Calculated properties

HISS run on monoclinic HfO2 (P21/c), Al on Hf's site next to a vacancy of O, on the O site with 3 Hf neighbours at a mean 2.08 Å, net spin 1 μB at charge +2 and 0 μB at charge +1, in a metastable form at charge +1 (remark: such values missed their lab check) finished: effective vibrational energy ħΩ of the charge +2 state along the +2/+1 configuration coordinate = 22 meV, energy released on relaxing charge state +1 from the equilibrium geometry of charge state +2 to its own = 1.77 eV, SHR in charge state +1, from the geometry of charge state +2 = 54, effective vibrational energy ħΩ of the charge +1 state along the +2/+1 configuration coordinate = 30 meV, spectral width of the emission at T = 0 K (e⁻ capture, initial q = +2) = 0.51 eV
DD-r2SCAN run on baddeleyite (zirconium(IV) oxide), Ba_Zr center, total magnetization (μB): 2 for q = +2, 1 for q = +1 (remark: the same atoms are lower as another defect; such values missed their lab check) finished: effective vibrational energy ħΩ of the charge +2 state along the +2/+1 configuration coordinate = 32 meV, energy released on relaxing charge state +1 from the equilibrium geometry of charge state +2 to its own = 1.49 eV, SHR in charge state +1, from the geometry of charge state +2 = 37, effective vibrational energy ħΩ of the charge +1 state along the +2/+1 configuration coordinate = 37 meV, spectral width of the emission at T = 0 K (e⁻ capture, initial q = +2) = 0.61 eV
HSE06 run on rutile SnO2 (P42/mnm), vacancy of Sn, net spin 0 μB at charge 0 and 1 μB at charge -1, in a metastable form at charge 0 (remark: the same atoms are lower as another defect; one vibration describes it poorly; such values missed their lab check) finished: effective vibrational energy ħΩ of the charge 0 state along the 0/-1 configuration coordinate = 74 meV, effective vibrational energy ħΩ of the charge -1 state along the 0/-1 configuration coordinate = 36 meV
r2SCAN run on zinc monoxide, Re_Zn center, total magnetization (μB): 1 for q = +4, 2 for q = +3 (remark: an unsure charge correction; one charge would lose its carrier to a band; such values missed their lab check) finished: effective vibrational energy ħΩ of the charge +4 state along the +4/+3 configuration coordinate = 24 meV, energy released on relaxing charge state +3 from the equilibrium geometry of charge state +4 to its own = 0.87 eV, SHR in charge state +3, from the geometry of charge state +4 = 28, effective vibrational energy ħΩ of the charge +3 state along the +4/+3 configuration coordinate = 26 meV, spectral width of the emission at T = 0 K (e⁻ capture, initial q = +4) = 0.42 eV
DD-r2SCAN run on hafnium zirconate (Pc, #7), Ti_Hf center, total magnetization (μB): 1 for q = +1, 0 for q = 0 (remark: the same atoms are lower as another defect; such values missed their lab check) finished: effective vibrational energy ħΩ of the charge +1 state along the +1/0 configuration coordinate = 30 meV, energy released on relaxing charge state 0 from the equilibrium geometry of charge state +1 to its own = 1.40 eV, SHR in charge state 0, from the geometry of charge state +1 = 38, effective vibrational energy ħΩ of the charge 0 state along the +1/0 configuration coordinate = 32 meV, spectral width of the emission at T = 0 K (e⁻ capture, initial q = +1) = 0.56 eV
HSE06 run on bixbyite In2O3 (Ia-3), Na on In's site, on the In site with 6 O neighbours at a mean 2.19 Å, net spin 1 μB at charge +1 and 0 μB at charge 0 (remark: the same atoms are lower as another defect; such values missed their lab check) finished: effective vibrational energy ħΩ of the charge +1 state along the +1/0 configuration coordinate = 25 meV, energy released on relaxing charge state 0 from the equilibrium geometry of charge state +1 to its own = 1.16 eV, SHR in charge state 0, from the geometry of charge state +1 = 31, effective vibrational energy ħΩ of the charge 0 state along the +1/0 configuration coordinate = 34 meV, spectral width of the emission at T = 0 K (e⁻ capture, initial q = +1) = 0.50 eV
HSE06 run on wurtzite GaN (P63mc), Be on Ga's site next to Ca on Ga's site, net spin 1 μB at charge +1 and 0 μB at charge 0 (remark: such values missed their lab check) finished: effective vibrational energy ħΩ of the charge +1 state along the +1/0 configuration coordinate = 47 meV, energy released on relaxing charge state 0 from the equilibrium geometry of charge state +1 to its own = 1.07 eV, SHR in charge state 0, from the geometry of charge state +1 = 23, effective vibrational energy ħΩ of the charge 0 state along the +1/0 configuration coordinate = 44 meV, spectral width of the emission at T = 0 K (e⁻ capture, initial q = +1) = 0.55 eV
DD-r2SCAN run on indium gallium zinc oxide (P2/m, #10), nearest-neighbor Al_Zn–Li_Zn pair, no cation disorder, net spin moment per supercell 1 μB in charge state +1 and 0 μB in charge state 0 (remark: such values missed their lab check) finished: effective vibrational energy ħΩ of the charge +1 state along the +1/0 configuration coordinate = 25 meV, energy released on relaxing charge state 0 from the equilibrium geometry of charge state +1 to its own = 1.56 eV, SHR in charge state 0, from the geometry of charge state +1 = 45, effective vibrational energy ħΩ of the charge 0 state along the +1/0 configuration coordinate = 31 meV, spectral width of the emission at T = 0 K (e⁻ capture, initial q = +1) = 0.48 eV
r2SCAN run on magnesium monoxide, C_O center, total magnetization (μB): 1 for q = +5, 0 for q = +4 (remark: it has rearranged away from the named sites; one charge is never the lowest (negative U); an unsure charge correction; one charge would lose its carrier to a band; such values missed their lab check) finished: effective vibrational energy ħΩ of the charge +5 state along the +5/+4 configuration coordinate = 74 meV, energy released on relaxing charge state +4 from the equilibrium geometry of charge state +5 to its own = 1.70 eV, SHR in charge state +4, from the geometry of charge state +5 = 21, effective vibrational energy ħΩ of the charge +4 state along the +5/+4 configuration coordinate = 79 meV, spectral width of the emission at T = 0 K (e⁻ capture, initial q = +5) = 0.86 eV
r2SCAN run on rhombohedral perovskite lanthanum aluminium oxide, V_Al center, total magnetization (μB): 1 for q = -2, 0 for q = -3 (remark: one charge is never the lowest (negative U); such values missed their lab check) finished: effective vibrational energy ħΩ of the charge -2 state along the -2/-3 configuration coordinate = 24 meV, energy released on relaxing charge state -3 from the equilibrium geometry of charge state -2 to its own = 0.45 eV, SHR in charge state -3, from the geometry of charge state -2 = 8.4, effective vibrational energy ħΩ of the charge -3 state along the -2/-3 configuration coordinate = 28 meV, spectral width of the emission at T = 0 K (e⁻ capture, initial q = -2) = 0.40 eV